compound  symmetry  case  functional  remark  substitution energy [eV]
stannite Cu₂CdGeSe₄  I4̄2m, no. 121  Sb replacing Ge, 1 in 4  r2SCAN+rVV10  doubtful: it includes the strain energy of another functional's geometry  1.13
Ti3NbRu3Co  Amm2  Al substituting for Co, 1 in 4  MACE-MPA-0 (machine-learned potential)  -  0.23
CdI2-type PdTe₂  -  Se replacing Te, 1 in 36  HSE06  doubtful: it includes the strain energy of another functional's geometry  0.22
Nb₃S₄  P6₃/m, no. 176  Gd replacing Nb, 1 in 12  PBEsol  -  -0.90
ZrGaSe  P4/nmm, no. 129  I replacing Se, 1 in 8  SCAN  doubtful: it includes the strain energy of another functional's geometry  1.48
high-temperature hexagonal BaAl₂O₄  -  P replacing O (5-fold site), 1 in 24  MACE-MPA-0 (machine-learned potential)  -  6.36
MgScRhZn  F4̄3m, no. 216  Cu replacing Rh, 1 in 8  OFR2  doubtful: it includes the strain energy of another functional's geometry  0.77
Zr₃AlS  Cmcm, no. 63  Hf replacing Zr (15-fold site), 1 in 18  r2SCAN  -  0.26
CuBSe2  C2/m  As substituting for Se (4-fold site), 1 in 16  HSE06  doubtful: it includes the strain energy of another functional's geometry  1.05
clinoenstatite-type MgGeO₃  -  Sn replacing Ge, 1 in 8  TM  doubtful: it includes the strain energy of another functional's geometry  1.06
Rb₂Sb₂SSe₃  P1, no. 1  I replacing Se (site 1 of 3), 1 in 12  r2SCAN  -  0.16
ScAgSn  P6₃mc, no. 186  Sb replacing Sn, 1 in 12  WC  doubtful: it includes the strain energy of another functional's geometry  0.00
TiAu9  C2/m  In substituting for Au (site 2 of 5), 1 in 27  HSE06  doubtful: it includes the strain energy of another functional's geometry  -0.64
Ag₂CuAsO₄  P1, no. 1  Cl replacing O (site 3 of 4), 1 in 16  PBEsol  -  0.97
C15 ScIr₂  -  Nb replacing Sc, 1 in 8  r2SCAN  -  1.88
W₂VReS₈  Pmm2, no. 25  As replacing S (site 4 of 4), 1 in 16  rev-vdW-DF2  doubtful: it includes the strain energy of another functional's geometry  2.05
Sc₅Ir₃  P1̄, no. 2  Ti replacing Sc (site 2 of 3), 1 in 20  MS-B86bl  doubtful: it includes the strain energy of another functional's geometry  0.52
tiemannite (HgSe)  -  Zr replacing Hg, 1 in 16  MACE-MPA-0 (machine-learned potential)  -  -1.55
La₃Ir₈In  R3m, no. 160  Sn replacing In, 1 in 4  HSE06  -  0.02
Fe2AlSi  P4/mmm  Cu substituting for Fe, 1 in 16  HSE06  doubtful: it includes the strain energy of another functional's geometry  -1.08
Ag₃NO₃Se  R3c, no. 161  Sn replacing Se, 1 in 4  SCAN+rVV10  doubtful: it includes the strain energy of another functional's geometry  -0.16
Cu₂Al₃  P3̄m1, no. 164  Ir replacing Al (11-fold site), 1 in 18  r2SCAN  doubtful  -1.37
CaSO4  P6422  Mg substituting for Ca, 1 in 6  MACE-MPA-0 (machine-learned potential)  -  2.34
ordered Hg₀.₆₂₅Zn₀.₃₇₅Te  P1, no. 1  Al replacing Zn (site 2 of 3), 1 in 6  PET-MAD-S 1.6 (machine-learned potential)  -  -0.11
Ga₃Se₂S  P3m1, no. 156  Bi replacing S (site 2 of 2), 1 in 6  LDA  doubtful: it includes the strain energy of another functional's geometry  2.60
Sr₃Fe₂CoO₉  P3̄m1, no. 164  Ta replacing Sr (site 1 of 2), 1 in 9  WC  doubtful: it includes the strain energy of another functional's geometry  1.58
GeSiC₃  Cm, no. 8  P replacing C (site 6 of 6), 1 in 18  rSCAN  doubtful: it includes the strain energy of another functional's geometry  -0.67
spinel ZnGa₂O₄  Fd3̄m, no. 227  Se replacing Zn, 1 in 4  HSE06  -  5.56
ZrRuAl  P31m, no. 157  Sn replacing Al, 1 in 9  HSE06  -  0.17
A15 Mo₃Pt  -  Fe replacing Mo, 1 in 24  HSE06  -  0.16
La₂Ag₃GaAl₄  P4̄m2, no. 115  Ge replacing Ga, 1 in 4  PET-MAD-S 1.6 (machine-learned potential)  -  0.06
HfAgGe2  P4/nmm  Sn substituting for Ge (next to 4 Ge and 4 Hf), 1 in 16  AM05  doubtful: it includes the strain energy of another functional's geometry  0.36